Q: What does rev-vdW-DF2 give for H2O2* on Ir(111) at an acac precoverage of 3.1 nm⁻² (1.61 nm² cell, acac: acetylacetonate) (remark: the layer has a lower arrangement that the search missed; the search may have missed a lower arrangement of the layer)?
A: The longest O-H bond length within the adsorbate is 0.99 Å and the O-O bond length within the adsorbate is 1.46 Å.